DFT results

Q: What does PBEsol give for RbMnTe2 in I-4m2, No. 119 (biaxial ε∥ = +1.5%, (001) plane)?
A: The DOS within ~0.2 eV of EF is 0.432 states/eV per atom, the average electron speed at the Fermi level is 3.786 10⁵ m/s, the spin polarization near EF is 99.89 %, the largest local spin magnetic moment μ_spin is 3.745 μ_B and the average in-plane stress (tensile positive) is 0.222 GPa.

Q: What does PBE0@PBE give for W3MoSSe7 in P3m1, No. 156 (biaxial ε∥ = -1%, (0001) plane)?
A: The calculated bandgap energy is 2.0 eV.

Task: estimate the r2SCAN result for Hf4TiSi5 in Immm, No. 71.
Answer: ρ 8.069 g/cm^3, mean nearest-neighbour (NN) spacing 2.629 Å, cell length a 3.776 Å, cell length b 5.306 Å, lattice constant c 18.54 Å and mean Si-site bond distance (CN = 6) 2.649 Å

Task: estimate the EAM (force field) result for FeCoPtNi in Pmmm, No. 47 (remark: without LO-TO splitting).
Answer: highest phonon wavenumber at q = 0 (without LO–TO splitting) 278 cm^-1

Task: estimate the PBE result for Ti2IrNiSi2 in P21/m (-1.5% uniaxial strain along [001]).
Answer: volume 14 Å³ per atom

Task: estimate the PBE result for a two-dimensional (2D) nanosheet of WS2 (tungsten disulfide).
Answer: conduction band minimum below the vacuum level 3.9 eV

Task: estimate the RPBE result for SrV2C2 in P4mm (no spin).
Answer: DOS within ~0.4 eV of EF 0.728 states/eV per atom

Task: estimate the PET-OMat-S (machine-learned potential) result for MgHg2N2 in I4/mcm.
Answer: enthalpy of formation 1.2 eV per atom

Q: What does r2SCAN give for Mn5AgF12 in Cmmm, No. 65?
A: The largest local spin magnetic moment μ_spin is 4.620 μ_B.

Task: estimate the PBE result for Sr5Si3 in I4/mcm, No. 140 (remark: doubtful).
Answer: DOS within ~0.4 eV of EF 0.476 states/eV per atom

Task: estimate the PBEsol result for MgFe2O4 (magnesium ferrite) in I4_1/amd, No. 141.
Answer: largest local spin magnetic moment μ_spin 3.647 μ_B
In the lab, MgFe2O4 (spinel, Fd-3m) shows an ordered moment of 3.89 μB (for Fe, Fe3+ on tetrahedral A site, 14 mol% Mg on A sites, neutron diffraction).

Task: estimate the PBEsol+D3(BJ) result for ZnGeN2 (zinc germanium nitride) in P-6m2, No. 187.
Answer: DOS within ~0.2 eV of EF 0.372 states/eV per atom